Computed values

When triangular Rh islands of 6 atoms on the (111) surface of rhodium [Fm-3m] (non-reconstructed, each a single atomic layer continuing the substrate stacking, 6×6 surface unit cell, one A-step terminated (square microfacets), one B-step terminated (triangular microfacets)) is calculated with r²SCAN+rVV10 on rescaled PBEsol geometries (remark: not checked against measurements; run without spin, though the metal is nearly magnetic; includes the corners and the periodic images), the energy of the A-step island minus the B-step island's is 312 meV and the energy of the A-step island minus the B-step island's (per atomic spacing of perimeter) is 30.0 meV.